Relaxed structures from a DFT study of the reaction CH4(g) + H* → CH3* + H2(g) (exchange with a surface group; the two bonds swap partners) at a surface Si atom on H-covered 3C-SiC(001)-2×1

They can include metastable forms and reference structures, such as a clean host or a free molecule. Learned potentials proposed many of the starting structures, and made any amorphous part.

A slab (C49H36Si64), relaxed in r2SCAN+rVV10 with the first 48 atoms held:
149
Lattice="12.311 0 0 0 12.311 0 0 0 25" pbc="T T F"
H 1.539 1.739 6
H 4.617 1.739 6
H 7.694 1.739 6
H 10.772 1.739 6
H 1.539 4.416 6
H 4.617 4.416 6
H 7.694 4.416 6
H 10.772 4.416 6
H 1.539 7.895 6
H 4.617 7.895 6
H 7.694 7.895 6
H 10.772 7.895 6
H 1.539 10.572 6
H 4.617 10.572 6
H 7.694 10.572 6
H 10.772 10.572 6
Si 1.539 1.21 7.393
Si 4.617 1.21 7.393
Si 7.694 1.21 7.393
Si 10.772 1.21 7.393
Si 1.539 4.946 7.393
Si 4.617 4.946 7.393
Si 7.694 4.946 7.393
Si 10.772 4.946 7.393
Si 1.539 7.365 7.393
Si 4.617 7.365 7.393
Si 7.694 7.365 7.393
Si 10.772 7.365 7.393
Si 1.539 11.101 7.393
Si 4.617 11.101 7.393
Si 7.694 11.101 7.393
Si 10.772 11.101 7.393
C 0 1.539 8.399
C 3.078 1.539 8.399
C 6.156 1.539 8.399
C 9.233 1.539 8.399
C 0 4.617 8.399
C 3.078 4.617 8.399
C 6.156 4.617 8.399
C 9.233 4.617 8.399
C 0 7.694 8.399
C 3.078 7.694 8.399
C 6.156 7.694 8.399
C 9.233 7.694 8.399
C 0 10.772 8.399
C 3.078 10.772 8.399
C 6.156 10.772 8.399
C 9.233 10.772 8.399
Si 3.09 0 9.526
Si 6.143 0 9.526
Si 9.246 0 9.527
Si 12.299 0 9.527
Si 3.089 3.078 9.457
Si 6.144 3.078 9.457
Si 9.245 3.078 9.457
Si 12.299 3.078 9.457
Si 3.09 6.155 9.527
Si 6.143 6.155 9.527
Si 9.245 6.155 9.527
Si 12.299 6.155 9.527
Si 3.089 9.233 9.457
Si 6.144 9.233 9.456
Si 9.245 9.233 9.456
Si 12.299 9.233 9.457
C 1.539 3.078 10.534
C 7.694 3.078 10.534
C 1.539 9.233 10.534
C 7.694 9.234 10.533
C 1.539 0 10.575
C 4.617 0 10.628
C 7.694 0 10.575
C 10.772 0 10.628
C 4.617 3.078 10.587
C 10.772 3.078 10.587
C 1.539 6.155 10.575
C 4.617 6.155 10.628
C 7.694 6.155 10.575
C 10.772 6.155 10.628
C 4.616 9.233 10.586
C 10.772 9.233 10.586
Si 1.539 1.552 11.623
Si 7.694 1.552 11.623
Si 1.539 4.604 11.623
Si 7.694 4.604 11.624
Si 1.539 7.707 11.623
Si 7.694 7.708 11.622
Si 1.539 10.759 11.623
Si 7.694 10.759 11.623
Si 4.617 1.551 11.717
Si 10.772 1.551 11.717
Si 4.617 4.604 11.718
Si 10.772 4.604 11.718
Si 4.617 7.707 11.717
Si 10.772 7.707 11.717
Si 4.617 10.76 11.717
Si 10.772 10.76 11.718
C 0.02 1.545 12.76
C 3.058 1.545 12.76
C 6.176 1.545 12.759
C 9.213 1.545 12.759
C 0.02 4.61 12.76
C 3.058 4.61 12.76
C 6.176 4.61 12.76
C 9.213 4.611 12.76
C 0.02 7.701 12.76
C 3.058 7.701 12.76
C 6.176 7.701 12.757
C 9.213 7.701 12.759
C 0.02 10.766 12.759
C 3.058 10.766 12.759
C 6.176 10.766 12.759
C 9.213 10.765 12.76
Si 0.348 0 13.789
Si 2.73 0 13.789
Si 6.504 0 13.789
Si 8.885 0 13.789
Si 0.348 3.078 13.805
Si 2.729 3.078 13.805
Si 6.503 3.077 13.806
Si 8.885 3.077 13.804
Si 0.348 6.156 13.789
Si 2.729 6.155 13.789
Si 6.502 6.157 13.789
Si 8.884 6.157 13.79
Si 0.348 9.233 13.805
Si 2.729 9.233 13.805
Si 6.504 9.233 13.804
Si 8.885 9.233 13.804
H 3.439 0 15.094
H 5.794 0.001 15.094
H 9.595 0.001 15.094
H 11.95 0 15.094
H 3.445 3.078 15.107
H 5.783 3.073 15.104
H 9.607 3.074 15.102
H 11.944 3.078 15.107
H 3.438 6.155 15.095
H 5.783 6.163 15.087
H 9.598 6.158 15.092
H 11.95 6.156 15.094
H 3.445 9.234 15.106
H 5.787 9.231 15.105
H 9.602 9.232 15.105
H 11.943 9.233 15.106
H 8.014 4.359 16.776
H 7.597 6.002 17.306
H 6.373 4.715 17.358
C 7.43 4.942 17.485
H 7.738 4.689 18.498

A slab (C49H34Si64), relaxed in r2SCAN+rVV10 with the first 48 atoms held:
147
Lattice="12.311 0 0 0 12.311 0 0 0 25" pbc="T T F"
H 1.539 1.739 6
H 4.617 1.739 6
H 7.694 1.739 6
H 10.772 1.739 6
H 1.539 4.416 6
H 4.617 4.416 6
H 7.694 4.416 6
H 10.772 4.416 6
H 1.539 7.895 6
H 4.617 7.895 6
H 7.694 7.895 6
H 10.772 7.895 6
H 1.539 10.572 6
H 4.617 10.572 6
H 7.694 10.572 6
H 10.772 10.572 6
Si 1.539 1.21 7.393
Si 4.617 1.21 7.393
Si 7.694 1.21 7.393
Si 10.772 1.21 7.393
Si 1.539 4.946 7.393
Si 4.617 4.946 7.393
Si 7.694 4.946 7.393
Si 10.772 4.946 7.393
Si 1.539 7.365 7.393
Si 4.617 7.365 7.393
Si 7.694 7.365 7.393
Si 10.772 7.365 7.393
Si 1.539 11.101 7.393
Si 4.617 11.101 7.393
Si 7.694 11.101 7.393
Si 10.772 11.101 7.393
C 0 1.539 8.399
C 3.078 1.539 8.399
C 6.156 1.539 8.399
C 9.233 1.539 8.399
C 0 4.617 8.399
C 3.078 4.617 8.399
C 6.156 4.617 8.399
C 9.233 4.617 8.399
C 0 7.694 8.399
C 3.078 7.694 8.399
C 6.156 7.694 8.399
C 9.233 7.694 8.399
C 0 10.772 8.399
C 3.078 10.772 8.399
C 6.156 10.772 8.399
C 9.233 10.772 8.399
Si 3.091 0 9.526
Si 6.144 0 9.526
Si 9.246 0 9.525
Si 12.3 0 9.526
Si 3.091 3.078 9.457
Si 6.144 3.078 9.457
Si 9.243 3.078 9.457
Si 12.299 3.077 9.454
Si 3.091 6.155 9.528
Si 6.143 6.156 9.528
Si 9.243 6.155 9.528
Si 12.298 6.155 9.525
Si 3.091 9.232 9.457
Si 6.144 9.233 9.457
Si 9.243 9.233 9.456
Si 12.3 9.234 9.455
C 1.539 3.076 10.532
C 7.692 3.081 10.537
C 1.539 9.234 10.533
C 7.693 9.231 10.536
C 1.54 0 10.575
C 4.617 0 10.627
C 7.696 0 10.573
C 10.773 0 10.626
C 4.618 3.08 10.59
C 10.773 3.075 10.582
C 1.538 6.155 10.574
C 4.618 6.156 10.632
C 7.691 6.156 10.58
C 10.772 6.155 10.625
C 4.618 9.231 10.59
C 10.773 9.236 10.582
Si 1.54 1.552 11.622
Si 7.696 1.552 11.62
Si 1.536 4.602 11.619
Si 7.689 4.606 11.633
Si 1.538 7.708 11.62
Si 7.69 7.706 11.632
Si 1.54 10.759 11.623
Si 7.696 10.76 11.62
Si 4.618 1.552 11.717
Si 10.773 1.551 11.715
Si 4.619 4.606 11.726
Si 10.771 4.6 11.71
Si 4.619 7.705 11.725
Si 10.772 7.711 11.71
Si 4.618 10.759 11.717
Si 10.773 10.76 11.715
C 0.021 1.545 12.758
C 3.059 1.545 12.76
C 6.178 1.543 12.755
C 9.215 1.545 12.757
C 0.016 4.607 12.753
C 3.053 4.609 12.757
C 6.171 4.617 12.784
C 9.219 4.605 12.751
C 0.016 7.704 12.753
C 3.054 7.7 12.759
C 6.173 7.696 12.781
C 9.219 7.706 12.752
C 0.02 10.766 12.758
C 3.059 10.765 12.76
C 6.178 10.768 12.755
C 9.215 10.767 12.757
Si 0.348 0 13.788
Si 2.73 0 13.789
Si 6.506 0 13.786
Si 8.887 0 13.787
Si 0.346 3.078 13.803
Si 2.727 3.079 13.803
Si 6.508 3.069 13.805
Si 8.889 3.078 13.801
Si 0.336 6.155 13.776
Si 2.706 6.154 13.775
Si 6.523 6.158 13.835
Si 8.892 6.156 13.771
Si 0.346 9.233 13.802
Si 2.727 9.232 13.804
Si 6.508 9.242 13.804
Si 8.89 9.233 13.802
H 3.438 0 15.095
H 5.794 0 15.09
H 9.596 0 15.092
H 11.95 0 15.093
H 5.797 3.026 15.108
H 3.445 3.085 15.105
H 9.607 3.078 15.102
H 11.943 3.079 15.105
H 3.363 6.148 15.101
H 9.599 6.156 15.08
H 11.947 6.156 15.086
H 3.445 9.226 15.106
H 9.607 9.233 15.103
H 11.943 9.231 15.104
H 5.797 9.284 15.106
C 5.879 6.175 15.606
H 5.325 5.267 15.847
H 5.225 7.026 15.797
H 6.727 6.243 16.29
